Computed values

Formula & Space group & System & Theory & Remark & Result \\
\hline
Ga-La co-doped h-BN-like AlN (12.5% Ga, 12.5% La of cation sites), constrained to be planar & - & stress-free, one quasi-random Al36Ga6La6N48 cell & HSE06 on r2SCAN+rVV10 geometries & not checked against measurements & energy relative to the wurtzite phase 304.0 meV per formula unit \\
clean Mo(110) surface & - & C atom (bonded to 3 H and C; one of 8 alike) of intact adsorbed Ti(OiPr)4, coverage 0.65 per nm² & r2SCAN+rVV10 & - & internuclear distance of the carbon-hydrogen bond 1.09 angstrom; internuclear distance of the carbon-carbon bond 1.51 angstrom; height relative to the topmost heavy atom of the surface before adsorption 3.7 angstrom \\
V_O near the a-Al$_{2}$O$_{3}$/1L-MoS$_{2}$ interface & - & 1.5 Å into the amorphous Al2O3 from interface 1, at a site bonded to 3 Al & TASK & one site in one model; shallow levels aren't counted; includes a wider rearrangement of the stack; a lower structure may be missing & most stable charge state from VBM to CBM of ML MoS$_{2}$ 2 e \\
reaction HF* + O* → OH* + F* on Ir(100) & - & - & r2SCAN+rVV10//rev-vdW-DF2 & the same calculation in rev-vdW-DF2 missed its lab check; no saddle was found on the path; the top lies below the separated reactants or products & maximum energy along the proposed reaction path, relative to the separately adsorbed reactants -0.04 eV \\
amorphous Ga-Zn-O with Ga:Zn = 1:2 & - & defect-free, quenched sample 4 & LAK ΔSCF on r2SCAN geometries & such values missed their lab check; a learned potential made the glass & change in the average O 1s − Ga 2p binding energy difference relative to crystalline β-Ga$_{2}$O$_{3}$ -0.04 eV; change in the site-averaged binding-energy spacing ΔE$_{B}$(O 1s − Zn 2p) on going from crystalline ZnO to the sample -0.25 eV \\
reaction of Sn(CH$_{3}$)I$_{3}$ with HI to form SnI$_{4}$ and CH$_{4}$ in the gas phase & - & - & ωB97X-D3(BJ) & - & first reactant's reacting Sn–C bond length 2.11 angstrom; first-reactant Mayer bond order for the Sn–C bond that undergoes reaction 1.08; Hirshfeld charge of Sn in the first reactant 0.36 e; length of the reacting H–I bond in the second reactant 1.61 angstrom; Mayer bond order of the second reactant's reacting hydrogen–iodine bond 0.99 \\
single silver atom in place of Si in the top plane of the Mo/Si-terminated tetragonal MoSi$_{2}$ (110) surface & - & - & rev-vdW-DF2 & - & height h of Ag above the top atoms of the bare surface 0.61 angstrom; off-site relaxation distance of silver 0.61 angstrom; Ag–Si NN distance 2.66 angstrom; Ag–Mo NN distance 2.78 angstrom; partial charge on Ag from Bader analysis -0.23 e; maximum atomic displacement d$_{max}$ in the host 0.08 angstrom \\
Si vacancy with added H near the interface of SiO2 on 4H-SiC(11-20) & - & 2.3 Å into the 4H-SiC from interface 1 & DFT-r2SCAN & one site in one model; the defect moves or rebonds away from this site; its rebonding leaves an atom further out short of a bond; the passivant doesn't stay bonded at the defect; its depth differs with its charge; not checked against measurements & ΔE$_{pass}$ (molecular H$_{2}$ reference, E$_{F}$ at 4H-SiC midgap, negative if exothermic) -1.37 eV \\
WOF$_{4}$ + Ga(CH$_{3}$)$_{3}$ → WO(CH$_{3}$)F$_{3}$ + Ga(CH$_{3}$)$_{2}$F (gas-phase ligand exchange) & - & - & ωB97X-D3(BJ) & - & first reactant's reacting W–F bond length 1.85 angstrom; first-reactant Mayer bond order for the W–F bond that undergoes reaction 1.02; Hirshfeld charge of W in the first reactant 1.01 e; length of the reacting Ga–C bond in the second reactant 1.97 angstrom; Mayer bond order of the second reactant's reacting gallium–carbon bond 1.03; gallium partial charge in reactant 2 (Hirshfeld scheme) 0.52 e \\
hydrogen-terminated germanium (100)-(2×1) with one hydrogen atom at each end of every dimer & - & band of the rock of CH3 bonded to N (mixed with the N-C stretch of CH2 bonded to C and N; the higher in wavenumber of 2 such; 2 modes per cell) at the reacting site after the step Ge-H* + Hf(NEtMe)4 → Ge-Hf(NEtMe)3* + HNEtMe, 1.3 nm² cell & r2SCAN+rVV10 & the product may have lower forms & intensity-weighted average harmonic wavenumber 1254 cm⁻¹ \\
dissociation of SiCl$_{3}$N(C(CH$_{3}$)(NCH$_{3}$))(CH$_{3}$)* into Me-amd* and SiCl$_{3}$* on Co/Si-terminated CoSi$_{2}$(110) & - & Me-amd: N,N'-dimethylacetamidinate & rev-vdW-DF2 & this method missed its lab check; the saddle is mainly another motion than the bond's breaking & apparent activation barrier, referenced to the gas-phase reactant -0.11 eV \\
freestanding Hf$_{0.5}$Zr$_{0.5}$O$_{2}$ membrane with (201) faces and 12 cation layers, derived from the antipolar orthorhombic Pbca polymorph & - & indexed on a 10.0 × 5.2 × 5.1 Å cell, Hf and Zr in alternate planes, bare & r2SCAN+rVV10 & not checked against measurements & mean bond distance from surface O to its 2 nearest-neighbor cations 2.05 angstrom; mean QTAIM charge of surface O with 2 nearest-neighbour cations -1.33 e; mean bond distance from surface O to its 3 nearest-neighbor cations 2.13 angstrom; mean QTAIM charge of surface O with 3 nearest-neighbour cations -1.31 e \\
otherwise clean AlN(10-10) & - & reaction H* + H* → H2(g) (recombinative desorption) at two top atoms that face each other across a trough (Al-H and N-H), 1.23 nm² cell & r2SCAN+rVV10 & - & TS distance between the two H atoms that become bonded 0.84 angstrom; transition-state interatomic distance of the Al–H bond broken in the reaction 1.90 angstrom; transition-state interatomic distance of the N–H bond broken in the reaction 1.73 angstrom; lower bound on the imaginary vibrational wavenumber of the transition state 301 cm⁻¹ \\
GaN(10-10), with one NH2 on each top Ga and one H on each top N & - & recoil ejection of Ga(NH2) from the surface, kick along the outward normal to the group Ga(NH2) as a whole, which has 3 Ga-N bonds to the surface and whose Ga lies 2.47 Å below the highest atom, 0.99 nm² cell at 0 K & r2SCAN+rVV10 on r2SCAN geometries & not checked against measurements & unrelaxed removal energy of neutral Ga(NH$_{2}$) (all atoms fixed) 7.80 eV \\
RhF$_{6}$* → RhF$_{5}$* + F* step on RhSi(011) with Si termination, MnP prototype, axes b < a < c, and 7.6 Cl per nm² preadsorbed & - & 1.58 nm² cell & rev-vdW-DF2 & this method missed its lab check on clean surfaces' barriers; the layer rearranges into a higher form than its reference, and a lower one may exist & transition-state destabilisation relative to the clean surface, both energies referenced to the gas (positive = less stable) 1.84 eV \\
Cl–Si(100)(2×1) with one Si–Cl bond per dimer atom & - & C atom (in CH3; bonded to 3 H, and to Si of the surface) of reacted AlMeCl2 (split into AlCl3 (with Cl from the slab, with no bond to the surface) and CH3 (on Si)), coverage 0.85 per nm² & r2SCAN on r2SCAN+rVV10 geometries & other products may be lower & Bader effective charge of carbon in the ground state -0.81 e; Bader atomic charge q(C) in the core-hole final state, hole charge counted -1.48 e; core-hole-induced increase in the adsorbate's Bader electron count (overestimates CT) 0.30 \\
single-layer SnS$_{2}$ stacked on polar single-layer CuGaP$_{2}$Se$_{6}$ & - & √3×√3 on 1×1 cells, rotated by 30°, the polar layer strained to fit, the polar layer's dipole away from SnS2, which lies on its side without the Cu & HSE06 on r2SCAN+rVV10 geometries & not checked against measurements & calculated band gap 1.5 eV \\
Al$_{2}$O$_{3}$ (amorphous, 7.2 surface F per nm²) & - & Cl atom (bonded to Si, and to Al of the surface) of intact adsorbed SiHCl3, coverage 0.90 per nm² & r2SCAN ΔSCF on r2SCAN+rVV10 geometries & not checked against measurements; one small patch, and a learned potential made the glass; the surface is metastable, as it has a lower form; at best metastable, as a reacted form is lower & E$_{B}$(Cl 2p3/2) − E$_{B}$(Cl 2p3/2, Cl bonded to Si in SiHCl$_{3}$ gas) 0.42 eV; Cl 2p3/2 CLS in the initial-state approximation, relative to Cl bonded to Si in isolated SiHCl$_{3}$ molecules 1.46 eV; Cl 2p3/2 core-level shift minus its initial-state part, relative to Cl bonded to Si in gas-phase SiHCl$_{3}$ -1.04 eV \\
the reaction Si2H6* → SiH3SiH2* + H* on Si-terminated tetragonal WSi2(112) precovered with 9.6 CO per nm² & - & 1.24 nm² cell & r2SCAN+rVV10//rev-vdW-DF2 & the same calculation in rev-vdW-DF2 missed its lab check on clean surfaces' barriers; the surface itself rearranges; the layer rearranges into a lower form than its reference; an adsorbed state may be short-lived; the layer has a lower arrangement that the search missed; counts from the reactant's rearranged layer; the search may have missed a lower arrangement of the layer; may include a further rebuilding of the surface; the layer is metastable; the top lies below the separated reactants or products & activation barrier relative to the adsorbed reactant 1.06 eV \\
α-Ga$_{2}$O$_{3}$ (R-3c) doped with Cl on 2.08% of the O sites (1.3×10²¹ cm⁻³) & - & periodic array of neutral dopants, at the undoped r2SCAN lattice, no spin-orbit coupling & DFT-r2SCAN & not checked against measurements & penetration of the Fermi level into the conduction band 1.272 eV \\
the reaction Ni(tmeda)Cl2* + Si* → Ni(tmeda)Cl* + SiCl* on Ni(111) & - & tmeda: tetramethylethylenediamine & RPBE//rev-vdW-DF2 & the path may rise further; only an estimate, as no saddle converged & reaction barrier referenced to the separately adsorbed reactants 0.05 eV \\
interface-adjacent H interstitial at the coherent In$_{0.5}$Ga$_{0.5}$P/GaAs(001) heterointerface & - & 5.3 Å into the In0.5Ga0.5P from interface 1, bonded to 1 P at charge +1, bonded to 1 Ga at charge -1 & DFT-r2SCAN & one site in one model; its depth differs with its charge; the same calculation in HSE06 missed its lab check & effective correlation energy U_eff at charge state 0 -0.59 eV \\
near-interface Si vacancy in HfO$_{2}$/Si(001) & - & 1.6 Å into the Si from interface 2, the lower (001) face of Si against HfO2, at a site bonded to 4 Si & DFT-r2SCAN & one site in one model; one charge is only metastable; includes a wider rearrangement of the stack; a charge may be bound only by the small cell; the same calculation in HSE06 missed its lab check & thermodynamic charge-state transition energy (-1/-2) from the top of the silicon valence band 0.79 eV \\
NNb & P$\bar{6}$m2 & Au diffusion via vacancies, on Nb's site, paired with a vacancy of Nb & PBEsol on r2SCAN geometries & the same calculation in r2SCAN missed its lab check & activation energy of diffusion at a fixed vacancy concentration 2.20 eV \\
bare a-InGaZnO$_{4}$ (amorphous InGaZnO$_{4}$) surface & - & band of the symmetric C-H stretch of CH3 bonded to Ga (one mode per cell) at the reacting site before the step AlMe2* → AlMe* + Me* (earlier: AlMe3 monomer dissociates at its bond to Me), 1.2 nm² cell & DFT-PBEsol & such values missed their lab check in r2SCAN+rVV10; one small patch, and a learned potential made the glass & harmonic frequency ω 2967 cm⁻¹ \\
first transition state in the aqueous cleavage of the Si-O bond of SiF3-OTi(OH)3 (a cluster model of a silicate of Ti) by water (helped by H3PO4) & - & 3 further explicit waters, etchant at 1 mol/L, associative path; at this point: Si-O forms & B3LYP-D4/C-PCM & - & Si–O distance to the leaving group 1.592 angstrom; magnitude of the imaginary vibrational frequency 174 cm⁻¹; forming Si–O bond distance 2.218 angstrom; angle between the incoming and leaving groups at the reaction center 87 deg \\
hydroxylated hexagonal La$_{2}$O$_{3}$(0001) surface with 10.0 OH/nm² & - & reaction O-H* + SiH3(NiPr2) → O-SiH3* + HNiPr2 (first ligand exchange), 1.20 nm² cell & rev-vdW-DF2//r2SCAN+rVV10 & r2SCAN+rVV10 missed its lab check on barriers; a higher saddle may lie on the way & activation energy with respect to the adsorbed reactant 0.23 eV; ΔE‡ measured from the infinitely separated reactants -0.45 eV; activation energy of the reverse reaction starting from the adsorbed products 0.88 eV; overall kinetic barrier for reaction and desorption (largest cumulative climb between any state and a later one) 0.32 eV \\
Ru(0001)/w-AlN(0001)/Ru(0001) junction in short circuit & - & 8 cation planes thick, hcp Ru strained to fit the film, abrupt single-domain model, with 2/3 N added for each outermost cation at its top interface, polarized away from the top interface & r2SCAN+rVV10 & not checked against measurements & out-of-plane polarization at the film center normalized to the bulk value 103 % \\
aqueous Si-B bond cleavage of SiF$_{3}$-BH$_{3}$⁻ (boron-doped silicon cluster model) by HF$_{2}$⁻ & - & 3 further explicit waters, etchant at 1 mol/L, associative path & LC-ωPBE-D3(BJ)/SMD//B3LYP-D4 & this method missed its lab check; continuum solvation is poor at so high a charge & Gibbs free energy of association of the separated reactants into the reactant complex at 25 °C 39.4 kJ mol⁻¹; relative Gibbs energy of TS1 (Si-F bond forming and H transfer, 25 °C, separated reactants taken as zero) 75.4 kJ mol⁻¹; relative free energy ΔG of the adduct IM1 at 25 °C (separated reactants taken as zero) 70.3 kJ mol⁻¹; G(TS2) − G(separated reactants) for H transfer at 25 °C 109.3 kJ mol⁻¹; ΔG of the second intermediate vs. separated reactants (adduct, 25 °C) 13.0 kJ mol⁻¹; Gibbs free energy change from the isolated reactants to transition state 3 (silicon–boron bond scission) at 25 °C 51.2 kJ mol⁻¹ \\
Ta2C & P-3m1 & Ca migration by the vacancy mechanism, on Ta's site, paired with a vacancy of Ta & RPBE on r2SCAN geometries & the same calculation in r2SCAN missed its lab check & activation energy of diffusion at a fixed vacancy concentration 2.75 eV \\
aqueous-phase acid hydrolysis by H$_{3}$O⁺ of the Si–O linkage in titanium silicate modeled as the cluster SiF$_{3}$-OTi(OH)$_{3}$ & - & 3 further explicit waters, etchant at 1 mol/L, associative path & PBE0-D3(BJ)/SMD//B3LYP-D4 & this method missed its lab check; the metal has fewer neighbors than in many solids, so may react far more easily than its film; the metal may hold too few waters; forms with a further bridge, which can be much lower, were left out & largest free energy barrier at 25 °C measured from the reactants or any preceding minimum 50.4 kJ mol⁻¹; per-bond log10 TST rate (rate in s⁻¹) for 1 M etchant at T = 25 °C 4.0 \\
pseudomorphic Al0.25Ga0.75N on GaN(0001) & - & Al atom (bonded to 3 N at 1.85 to 1.86 Å; 2.0 Å from the defect's centre; 6.1 Å into the Al0.25Ga0.75N from the interface at the N face (000-1) of GaN) at an N vacancy (charge +1; 6.1 Å into the Al0.25Ga0.75N from the interface at the Ga face (0001) of GaN) in a stack & r2SCAN ΔSCF on HSE06 geometries & atoms' shifts narrowly missed their lab check; one small model of the interface; the alloy is an ordered stand-in; the frozen core made Al's shifts 12% off in test molecules & Al 2p CLS vs. the same atom with the defect absent 0.74 eV \\